[BEEF-vdW] InNi₂Lu₂, slab model of the (100) surface, approximately 7 Å thick, with La on the outermost Lu sites: work function = 2.76 eV
[HSE06] Zn₄AgLa₅, slab model of the (110) surface, thickness: approx. 8 Å: work function = 3.11 eV
[HISS] AgY₂Se (001) (Cmcm, orthorhombic), 8.3 Å thick film: work function = 3.20 eV
[HSE06] Y₅SiSe₅ (010) (C2/m, monoclinic), 8.5 Å thick film: work function = 3.19 eV
[r2SCAN+SOC] Y₆SiTe₃S₂ (100) (C2/m, monoclinic), 10.0 Å thick film: work function = 2.86 eV
[HSE06] IrNb (100) (Pmma, orthorhombic), 13.7 Å thick film: work function = 4.30 eV
[LDA] KPtF₆ (potassium hexafluoroplatinate(V)) (R3̄, rhombohedral), (112̄0) surface plane, 3.7 Å thick film: work function = 8.12 eV
[TM] AlNiPdRh (110) (F4̄3m, cubic), 4.2 Å thick film: work function = 4.86 eV
[r2SCAN+rVV10] Ni₄Pt₃Co₂ (001) (C2/m, monoclinic), 11.1 Å thick film: work function = 4.98 eV
[PBEsol] paramontroseite VO2 (Pnma), (100) surface, 13.9 Å film: work function = 5.68 eV; vs experiment: VO2 (P21/c): work function 4.81 eV
[optB86b-vdW] IrLaMgGe₂ (100) (I4̄m2, tetragonal), 6.2 Å thick film: work function = 3.79 eV
[LDA] TeSeF (P1̄, triclinic), atomically thin sheet, 3-layer (remark: doubtful): work function = 5.72 eV
[LDA] GaTi₂N (112̄0) (R3m, rhombohedral), 8.9 Å thick film: work function = 3.31 eV
[MS0] Au₄Y₂Mg₃ (101̄0) (P3̄m1, trigonal), 12.3 Å thick film (remark: doubtful: the cell's symmetry or starting geometry may have kept it from a lower structure): work function = 3.26 eV
[r²SCAN] CoNi2InSb (P-6m2), (11-20) surface, 4.1 Å film: work function = 4.42 eV
[HSE06] face-centered cubic platinum (311), 4.7 Å thick film: work function = 5.94 eV; vs experiment: Pt (Fm-3m): work function 5.22 eV (photoelectric)